DFT results

* monoclinic Ge2SbTeSe2 in Pm: HSE06 calculated band gap 0.0 eV
* orthorhombic Rb2SnAs2 in Ibam, tellurium atom occupying an arsenic lattice site (Te_As), 1-in-12 replacement: PBEsol substitution energy -0.2 eV
* D024 TiPt3 in P63/mmc, lanthanum atom occupying a titanium lattice site (La_Ti) (site 2 of 2), 1-in-8 replacement: r2SCAN+SOC density of states within about 0.4 eV of the Fermi level 0.459 states/eV per atom
* MgY2CoO6 in R-3, (11-20) surface, 10.8 Å film: r2SCAN mean distance to the nearest neighbour 1.938 Å, distance between the film's outermost nuclei 10.19 Å, shortest distance between two atoms 1.735 Å
* monoclinic Mg2Au4Sn in C2/m, neutral tin-site vacancy (V_Sn), periodic cell with 42 atoms: r2SCAN mean outward shift of the defect site's first shell of neighbours -0.193 Å, largest shift of a host atom 0.815 Å
* Pb5HgTe6 in C2/m, neutral Te vacancy (site 1 of 2), 36-atom cell, from the pure elements: SevenNet-0 (machine-learned potential) (remark: doubtful: the cell's symmetry or starting geometry may have kept it from a lower structure) defect formation energy 0.7 eV
* (11-20)-oriented trigonal Y3Bi2S surface in P-3m1, 8.4 Å thin film: r2SCAN mean distance to the nearest neighbour 2.896 Å, distance between the film's outermost nuclei 7.177 Å, shortest distance between two atoms 2.710 Å
* triclinic ordered WTe0.75Se2.25 in P1: PET-OMAD-S (machine-learned potential) (remark: doubtful: it includes the strain energy of another functional's geometry) energy of mixing from WTe3 and WSe3 in the Cmcm structure -1.249 meV/atom
* Ga3Al2P5 in Imm2, (010) surface, 9.6 Å film: PBEsol electron affinity 4.7 eV
* rhombohedral Sr2NiCu in R3m: PBEsol lowest optical phonon at the zone centre (negative if imaginary) 75.06 cm⁻¹
* hexagonal SnZnS2 in P63mc, 2D sheet, N = 4 layers: HISS (remark: doubtful) work function 3.5 eV
* (10-11)-oriented hexagonal HfNi6Si6 surface in P6/mmm, 3.7 Å thin film: r2SCAN work function 5.0 eV